Computed values

| Compound | Symmetry | Functional | Alloy formation enthalpy from the P42/mnm parent compounds GeO₂ and SnO₂ [meV/atom] |
|---|---|---|---|
| tetragonal SnGeO₄ | I4₁md | hybrid DFT (HSE06) | 49.48 |